{"compound": "CuBC4N4 (copper(I) tetracyanoborate)", "space_group": "P-43m", "method": "r2SCAN+rVV10", "density [g/cm³]": 1.91, "energy above the lowest-energy combination of other phases [meV per atom]": 516, "atomization energy per atom [eV atom⁻¹]": 5.82, "lab value": "density 1.849 g/cm³ (from X-ray cell)"}
{"compound": "FeCl3 (iron trichloride)", "space_group": "C2/c", "method": "r2SCAN+U+rVV10", "density [g/cm³]": 2.81, "lab value": "FeCl3 (R-3): density 2.898 g/cm³ (298 K)"}